According to PBE, SnGeSi (P3m1, No. 156) has a formation enthalpy of 0.14 eV/atom.